First-principles data

[r2SCAN+rVV10] BaSrMgAs2 in Cmc21: spontaneous electric polarisation (Ps) = 12.1 μC cm⁻², upper-bound estimate of the polarization reversal barrier Eb = 68.3 meV atom⁻¹, potential-well depth of the polar phase (upper limit) = 68.3 meV atom⁻¹, upper bound on the ideal switching field = 52.0 MV/cm, E_nonpolar − E_polar = 68.3 meV atom⁻¹
[r2SCAN] MgZn2S3 in Cmc21: spontaneous electric polarisation (Ps) = 60.4 μC cm⁻², upper-bound estimate of the polarization reversal barrier Eb = 135 meV atom⁻¹, potential-well depth of the polar phase (upper limit) = 135 meV atom⁻¹, upper bound on the ideal switching field = 30.7 MV/cm, E_nonpolar − E_polar = 135 meV atom⁻¹
[r2SCAN+U] AlCrV2O6 in R3: spontaneous electric polarisation (Ps) = 110 μC cm⁻², upper-bound estimate of the polarization reversal barrier Eb = 222 meV atom⁻¹
[r2SCAN] Na2UTeO7 in Ama2: spontaneous electric polarisation (Ps) = 4.7 μC cm⁻², upper-bound estimate of the polarization reversal barrier Eb = 36.2 meV atom⁻¹, potential-well depth of the polar phase (upper limit) = 36.2 meV atom⁻¹, upper bound on the ideal switching field = 150 MV/cm, E_nonpolar − E_polar = 36.2 meV atom⁻¹
[r2SCAN] strontium zinc oxysulfide (SrZnOS) in Cmc21: spontaneous electric polarisation (Ps) = 39.9 μC cm⁻², upper-bound estimate of the polarization reversal barrier Eb = 116 meV atom⁻¹, potential-well depth of the polar phase (upper limit) = 116 meV atom⁻¹, upper bound on the ideal switching field = 38.1 MV/cm, E_nonpolar − E_polar = 116 meV atom⁻¹
[r2SCAN] aluminium titanate (Al2TiO5) in Cmc21: spontaneous electric polarisation (Ps) = 42.2 μC cm⁻², upper-bound estimate of the polarization reversal barrier Eb = 83.7 meV atom⁻¹, potential-well depth of the polar phase (upper limit) = 83.7 meV atom⁻¹, upper bound on the ideal switching field = 50.4 MV/cm, E_nonpolar − E_polar = 83.7 meV atom⁻¹
[r2SCAN] Mg3HgS4 in Pmn21: spontaneous electric polarisation (Ps) = 55.0 μC cm⁻², upper-bound estimate of the polarization reversal barrier Eb = 73.2 meV atom⁻¹, potential-well depth of the polar phase (upper limit) = 73.2 meV atom⁻¹, upper bound on the ideal switching field = 25.4 MV/cm, E_nonpolar − E_polar = 73.2 meV atom⁻¹
[r2SCAN+rVV10] WMo3Se2S6 in P-6m2: spontaneous electric polarisation (Ps) = 0.0 μC cm⁻²
[r2SCAN] YTa3O9 in P1: spontaneous electric polarisation (Ps) = 25.5 μC cm⁻², upper-bound estimate of the polarization reversal barrier Eb = 5.3 meV atom⁻¹, potential-well depth of the polar phase (upper limit) = 3.6 meV atom⁻¹, upper bound on the ideal switching field = 8.3 MV/cm, E_nonpolar − E_polar = 3.6 meV atom⁻¹
[r2SCAN] YSnF7 in P21: spontaneous electric polarisation (Ps) = 0.4 μC cm⁻², upper-bound estimate of the polarization reversal barrier Eb = 0.4 meV atom⁻¹, potential-well depth of the polar phase (upper limit) = 0.4 meV atom⁻¹, E_nonpolar − E_polar = 0.4 meV atom⁻¹
[r2SCAN+rVV10] Ba2GaTiS5 in Cmc21: spontaneous electric polarisation (Ps) = 32.6 μC cm⁻², upper-bound estimate of the polarization reversal barrier Eb = 152 meV atom⁻¹, potential-well depth of the polar phase (upper limit) = 152 meV atom⁻¹, upper bound on the ideal switching field = 73.4 MV/cm, E_nonpolar − E_polar = 152 meV atom⁻¹
[r2SCAN] LiGaSe2 in Pna21: spontaneous electric polarisation (Ps) = 55.3 μC cm⁻², upper-bound estimate of the polarization reversal barrier Eb = 151 meV atom⁻¹, potential-well depth of the polar phase (upper limit) = 151 meV atom⁻¹, upper bound on the ideal switching field = 39.4 MV/cm, E_nonpolar − E_polar = 151 meV atom⁻¹
[r2SCAN] LuScO3 in P63cm: spontaneous electric polarisation (Ps) = 7.8 μC cm⁻², upper-bound estimate of the polarization reversal barrier Eb = 2.3 meV atom⁻¹, potential-well depth of the polar phase (upper limit) = 2.3 meV atom⁻¹, upper bound on the ideal switching field = 5.6 MV/cm, E_nonpolar − E_polar = 2.3 meV atom⁻¹
[r2SCAN] GaNbO4 in C2/m: spontaneous electric polarisation (Ps) = 0.0 μC cm⁻²
[r2SCAN+U] GaAl2VO6 in R3: spontaneous electric polarisation (Ps) = 124 μC cm⁻², upper-bound estimate of the polarization reversal barrier Eb = 262 meV atom⁻¹
[r2SCAN] CuCrHfS4 in Imma: spontaneous electric polarisation (Ps) = 0.0 μC cm⁻²
[r2SCAN+rVV10] zirconium diselenide (ZrSe2) in P63mc: spontaneous electric polarisation (Ps) = 0.6 μC cm⁻², upper-bound estimate of the polarization reversal barrier Eb = 4.7 meV atom⁻¹, potential-well depth of the polar phase (upper limit) = 4.7 meV atom⁻¹, E_nonpolar − E_polar = 4.7 meV atom⁻¹
[r2SCAN] Ga2SnO4 in Ama2: spontaneous electric polarisation (Ps) = 102 μC cm⁻², upper-bound estimate of the polarization reversal barrier Eb = 180 meV atom⁻¹, potential-well depth of the polar phase (upper limit) = 180 meV atom⁻¹, upper bound on the ideal switching field = 57.7 MV/cm, E_nonpolar − E_polar = 180 meV atom⁻¹
[r2SCAN+U] MnIn2HfO6 in R3: spontaneous electric polarisation (Ps) = 92.8 μC cm⁻², upper-bound estimate of the polarization reversal barrier Eb = 132 meV atom⁻¹, potential-well depth of the polar phase (upper limit) = 53.4 meV atom⁻¹, upper bound on the ideal switching field = 64.9 MV/cm, E_nonpolar − E_polar = 53.4 meV atom⁻¹
[r2SCAN+rVV10] Ag2HgSI2 in Cmc21: spontaneous electric polarisation (Ps) = 11.0 μC cm⁻², upper-bound estimate of the polarization reversal barrier Eb = 12.7 meV atom⁻¹, potential-well depth of the polar phase (upper limit) = 12.7 meV atom⁻¹, upper bound on the ideal switching field = 9.4 MV/cm, E_nonpolar − E_polar = 12.7 meV atom⁻¹
[r2SCAN] BeSnN2 in Pna21: spontaneous electric polarisation (Ps) = 136 μC cm⁻², upper-bound estimate of the polarization reversal barrier Eb = 231 meV atom⁻¹, potential-well depth of the polar phase (upper limit) = 231 meV atom⁻¹, upper bound on the ideal switching field = 39.0 MV/cm, E_nonpolar − E_polar = 231 meV atom⁻¹
[r2SCAN] Bi2Cu5B4O14 in P-1: spontaneous electric polarisation (Ps) = 0.0 μC cm⁻²
[r2SCAN] orthorhombic MgGeN2 in Pna21: spontaneous electric polarisation (Ps) = 125 μC cm⁻², upper-bound estimate of the polarization reversal barrier Eb = 196 meV atom⁻¹, potential-well depth of the polar phase (upper limit) = 196 meV atom⁻¹, upper bound on the ideal switching field = 40.5 MV/cm, E_nonpolar − E_polar = 196 meV atom⁻¹
[r2SCAN] Mg2GaSbN4 in Pmn21: spontaneous electric polarisation (Ps) = 119 μC cm⁻², upper-bound estimate of the polarization reversal barrier Eb = 116 meV atom⁻¹, potential-well depth of the polar phase (upper limit) = 116 meV atom⁻¹, upper bound on the ideal switching field = 31.0 MV/cm, E_nonpolar − E_polar = 116 meV atom⁻¹